DFT results

Calculations on anti-CdI2-type tantalum hemicarbide with DFT (r2SCAN) yield a ρ of 14.99 g/cc, a formation energy with respect to competing phases of -126 meV per atom, a cohesive energy of 8.54 eV/atom and a DOS(E_F) of 0.21 per eV per atom. Measurements on it find a density of 15.1 g/cm³ (298 K). Measurements on Ta2C (hexagonal) find a cohesive energy of 8.58 eV per atom (atomization energy from thermochemical data at 298 K). Calculations on Co3AlO6 in C2/m with DFT (r2SCAN) yield a ρ of 5.52 g/cc, a formation energy with respect to competing phases of 110 meV per atom and a cohesive energy of 5.19 eV/atom. Calculations on palmierite-type lead orthovanadate with DFT (r2SCAN) yield a ρ of 7.49 g/cc, a formation energy with respect to competing phases of 22 meV per atom and a cohesive energy of 5.17 eV/atom. With r²SCAN+rVV10, we obtain for Bi2BrCl7 in P1 a ρ of 4.28 g/cc, a formation energy with respect to competing phases of 49 meV per atom and a cohesive energy of 2.53 eV/atom. With DFT (r2SCAN), we obtain for Hg2MoO4·H2O in P1 a ρ of 5.58 g/cc, a formation energy with respect to competing phases of 37 meV per atom and a cohesive energy of 3.78 eV/atom. With DFT (r2SCAN), we obtain for BaPb2Sb2As2 in R-3m a ρ of 6.92 g/cc, a formation energy with respect to competing phases of 0 meV per atom, a cohesive energy of 3.15 eV/atom and a DOS(E_F) of 0.02 per eV per atom. Calculations on InBr (indium(I) bromide) in Cmcm with vdW-DF-cx yield a ρ of 5.26 g/cc and a formation energy with respect to competing phases of -31 meV per atom. Experimentally, InBr (Cmcm) has a density of 4.96 g/cm³ (orthorhombic). With DFT (r2SCAN), we obtain for Ca2PtH4 in I4/mmm a ρ of 5.48 g/cc and a formation energy with respect to competing phases of 0 meV per atom. Calculations on Zn7O6Cl2 in P-4m2 with r²SCAN+rVV10 yield a ρ of 5.04 g/cc, a formation energy with respect to competing phases of 33 meV per atom and a cohesive energy of 3.68 eV/atom. With DFT (r2SCAN), we obtain for YbSi2 in P6/mmm a ρ of 6.95 g/cc, a formation energy with respect to competing phases of 28 meV per atom and a cohesive energy of 4.32 eV/atom. When it is measured, the density is 7.54 g/cm³ (hexagonal). With r²SCAN+rVV10, we obtain for WGeSi in I4mm a ρ of 11.14 g/cc, a formation energy with respect to competing phases of 73 meV per atom, a cohesive energy of 5.85 eV/atom and a DOS(E_F) of 0.08 per eV per atom. With r²SCAN+D4, we obtain for red mercury(II) iodide a ρ of 6.09 g/cc. Experimentally, HgI2 (P42/nmc) has a density of 6.4 g/cm³ (300 K).